Simulation summary

When a C atom (in a molecule with no bond to the surface; bonded to H, 2 C and Ru; C-C 1.42 Å, C-Ru 2.22 Å; one of 6 alike) of intact adsorbed (benzene)(1,3-cyclohexadiene)ruthenium on amorphous SiO₂ bearing 4.1 OH groups per square nanometer (adsorbate coverage of 0.69 per nm²) is calculated with r²SCAN ΔSCF on r²SCAN+rVV10 geometries (remark: its lab check passed, but had no case like this; one small patch, and a learned potential made the glass; the surface is metastable, as it has a lower form), the C 1s XPS peak position on a binding-energy scale zeroed at the adsorbate-free surface's vacuum level and calibrated with one measured line is 290.15 eV.
When a C atom (bonded to 3 H and Ga; one of 3 alike) of intact adsorbed GaMe3 on (0001) face of AlN with three quarters of its outermost aluminum atoms bound to NH₂ and the remainder to NH₃ (adsorbate coverage of 1.00 per nm²) is calculated with PBEsol ΔSCF on r²SCAN+rVV10 geometries (remark: its lab check passed, but had no case like this; the slab has an unscreened polarization field; the slab's own field lowers the top's lines by roughly 0.55 eV against the substrate's), the C 1s XPS peak position on a binding-energy scale zeroed at the adsorbate-free surface's vacuum level and calibrated with one measured line is 287.53 eV.
When a C atom (in C11H13Hf; bonded to H, 2 C and Hf; one of 10 alike) of reacted HfCp2Me2 (split into C11H13Hf (on O) and CH3 (on Ru)) on Ru(0001), with a quarter layer of O in hcp hollows (2×2) (coverage 0.99 per nm²) is calculated with PBEsol ΔSCF on r²SCAN+rVV10 geometries (remark: its lab check passed, but had no case like this; other products may be lower), the Fermi-referenced C 1s XPS binding energy calibrated to a single measured peak is 284.69 eV.
We ran HSE06 ΔSCF on r²SCAN+rVV10 geometries on a C atom (in C6H16HfN2; bonded to 3 H and N; one of 2 alike) of the adsorbed product of the step N-H* + N-Hf(NEtMe)3* → (N)2Hf(NEtMe)2* + HNEtMe (earlier: Hf(NEtMe)4 binds at N-H and loses NEtMe as HNEtMe) on (0001) surface of β-Si₃N₄ with NH₂ and NH coverages of 6.0 and 6.0 nm⁻² (adsorbate coverage of 0.67 per nm²) (remark: its lab check passed, but had no case like this; the product may have lower forms) and found that its C 1s XPS peak position on a binding-energy scale zeroed at the adsorbate-free surface's vacuum level and calibrated with one measured line is 289.67 eV.